DFT results

| Formula | Space group | Theory | Result |
|---|---|---|---|
| NaRhF5 | C2/c | DFT-r2SCAN | electron effective mass along a 11 m0; conduction-band effective mass along b 19 m0 |
| Ca2CrAsO6 | P21/m | r2SCAN+U | electron effective mass along a 0.78 m0; effective electron mass in the c direction 0.82 m0; conduction-band effective mass along b 2.3 m0 |